Simulation summary

Calculations on H(i)-B(Si) in beta-Si3N4 [P6_3/m] (charge -1, spin 1/2, about C1 symmetry, nucleus: H with 3 N at 2.35 to 2.50 Å and 2 Si at 2.57 to 2.63 Å, part of the defect and with the most spin) with r2SCAN on HSE06 geometries (remark: this charge is never the stable one) yield an isotropic hyperfine constant a of the ¹H nucleus of 1356 MHz, a ¹H dipolar hyperfine coupling T (A∥ = a_iso + 2T) of -1.29 MHz and a spin density integrated over the atom's Voronoi cell of 0.778 electrons.

With DD-PBE0 on HSE06 geometries, we obtain for H(i)-H(i) in monoclinic HfO2 [P2_1/c] (charge -1, spin 1/2, about Ci symmetry, nucleus: H with 1 H at 0.84 Å and 2 Hf at 2.05 to 2.48 Å, part of the defect and with the most spin, mean of 2 alike) (remark: this charge is never the stable one) an isotropic hyperfine constant a of the ¹H nucleus of 138 MHz, a ¹H dipolar hyperfine coupling T (A∥ = a_iso + 2T) of 14.0 MHz and a spin density integrated over the atom's Voronoi cell of 0.208 electrons.

With r2SCAN on HSE06 geometries, we obtain for H(i)-V(Al) in aluminum nitride AlN (charge 0, spin 1, about Cs symmetry, nucleus: H with 1 N at 1.03 Å, part of the defect, 2.65 Å from the atom with the most spin) an isotropic hyperfine constant a of the ¹H nucleus of 0.70 MHz, a ¹H dipolar hyperfine coupling T (A∥ = a_iso + 2T) of -1.00 MHz and a spin density integrated over the atom's Voronoi cell of 0.009 electrons.

With PBEsol on HSE06 geometries, we obtain for H(i)-V(Ga) in gallium arsenide GaAs (charge 0, spin 1, about Cs symmetry, nucleus: H with 1 As at 1.51 Å, part of the defect, 2.95 Å from the atom with the most spin) (remark: the ground state is unsure; not a gapped ground state in this method) an isotropic hyperfine constant a of the ¹H nucleus of 1.76 MHz, a ¹H dipolar hyperfine coupling T (A∥ = a_iso + 2T) of 0.52 MHz and a spin density integrated over the atom's Voronoi cell of 0.027 electrons.

Calculations on As on Si's site next to interstitial H in α-quartz SiO2 [P3221] (charge -1, spin 1/2, about C1 symmetry, nucleus: H with 1 O at 0.97 Å, part of the defect, 2.55 Å from the atom with the most spin) with DD-PBE0 on HSE06 geometries (remark: this charge is never the stable one) yield an isotropic hyperfine constant a of the ¹H nucleus of -0.04 MHz, a ¹H dipolar hyperfine coupling T (A∥ = a_iso + 2T) of 4.03 MHz and a spin density integrated over the atom's Voronoi cell of 0.016 electrons.

With PBEsol on HSE06 geometries, we obtain for interstitial H next to interstitial H in α-Al2O3 [R-3c] (charge +1, spin 1/2, about C1 symmetry, nucleus: H with 1 O at 1.06 Å and 1 H at 1.14 Å, part of the defect, 1.14 Å from the atom with the most spin) (remark: this charge is never the stable one) an isotropic hyperfine constant a of the ¹H nucleus of 78.3 MHz, a ¹H dipolar hyperfine coupling T (A∥ = a_iso + 2T) of 41.5 MHz and a spin density integrated over the atom's Voronoi cell of 0.090 electrons.

With PBEsol on HSE06 geometries, we obtain for H(i)-Mg(Si) in 4H-SiC (4H polytype, charge 0, spin 1/2, on the quasi-cubic site of Si, about C1 symmetry, nucleus: H with 1 C at 1.08 Å and 1 Mg at 1.75 Å, part of the defect, 3.04 Å from the atom with the most spin) an isotropic hyperfine constant a of the ¹H nucleus of -0.59 MHz, a ¹H dipolar hyperfine coupling T (A∥ = a_iso + 2T) of 1.39 MHz and a spin density integrated over the atom's Voronoi cell of 0.006 electrons.

With HSE06 hybrid DFT, we obtain for Au on Si's site next to interstitial H in diamond cubic Si [Fd-3m] (charge +1, spin 1/2, about C1 symmetry, nucleus: H with 1 Si at 1.65 Å and 1 Au at 1.73 Å, part of the defect, 2.83 Å from the atom with the most spin) an isotropic hyperfine constant a of the ¹H nucleus of -16.5 MHz, a ¹H dipolar hyperfine coupling T (A∥ = a_iso + 2T) of 2.61 MHz, a spin density integrated over the atom's Voronoi cell of 0.026 electrons, a s-projected spin magnetization within the atom's PAW sphere of -0.004 electrons and a net p-electron spin within the atom's projector augmented-wave sphere of 0.001 electrons.

With PBEsol on HSE06 geometries, we obtain for H(i)-H(i) in sinoite (Si2N2O) (charge +1, spin 1/2, about C1 symmetry, nucleus: H with 1 N at 1.06 Å, part of the defect, 1.52 Å from the atom with the most spin) (remark: this charge is never the stable one) an isotropic hyperfine constant a of the ¹H nucleus of -12.3 MHz, a ¹H dipolar hyperfine coupling T (A∥ = a_iso + 2T) of 26.0 MHz and a spin density integrated over the atom's Voronoi cell of 0.060 electrons.

Calculations on H(i)-H(i) in rutile TiO2 [P4_2/mnm] (charge 0, spin 1, about C1 symmetry, nucleus: H with 1 O at 0.98 Å, part of the defect, 3.69 Å from the atom with the most spin) with DD-PBE0 on HSE06 geometries yield an isotropic hyperfine constant a of the ¹H nucleus of -0.01 MHz, a ¹H dipolar hyperfine coupling T (A∥ = a_iso + 2T) of 0.52 MHz and a spin density integrated over the atom's Voronoi cell of 0.000 electrons.

With HSE06 hybrid DFT, we obtain for O(i)-H(i) in monoclinic ZrO2 (charge 0, spin 1/2, about C1 symmetry, nucleus: H with 1 O at 0.97 Å and 1 Zr at 2.54 Å, part of the defect, 2.31 Å from the atom with the most spin) (remark: this charge is never the stable one) an isotropic hyperfine constant a of the ¹H nucleus of -18.0 MHz, a ¹H dipolar hyperfine coupling T (A∥ = a_iso + 2T) of 13.7 MHz, a spin density integrated over the atom's Voronoi cell of 0.002 electrons, a s-projected spin magnetization within the atom's PAW sphere of -0.004 electrons and a net p-electron spin within the atom's projector augmented-wave sphere of 0.002 electrons.

Calculations on a vacancy of C next to interstitial H in C [Fd-3m] (charge 0, spin 3/2, about C3v symmetry, nucleus: H with 1 C at 1.12 Å, part of the defect, 1.95 Å from the atom with the most spin) with DD-PBE0 on HSE06 geometries (remark: a state with opposed spins is lower; not HSE06's ground state) yield an isotropic hyperfine constant a of the ¹H nucleus of 3.44 MHz, a ¹H dipolar hyperfine coupling T (A∥ = a_iso + 2T) of 6.96 MHz and a spin density integrated over the atom's Voronoi cell of 0.190 electrons.